Computed values

Calculations on a surface O atom (bonded to 3 Hf, and to Hf of the adsorbate; 1.3 Å below the adsorbate-free surface's top heavy atom) beside reacted Hf(NMe2)4 (split into C6H18HfN3 (on Hf and O) and C2H7N (with H from the slab, with no bond to the surface)) on surface-hydroxylated m-HfO2(-111) (2.3 OH_t and 2.3 OH_br per nm²) (0.76 nm⁻² coverage) with r2SCAN+rVV10 (remark: other products may be lower) yield a min. O-Hf bond distance of 2.21 Å, a longest O–Hf bond of 2.27 Å and a bond length between surface O and adsorbate Hf of 2.19 Å.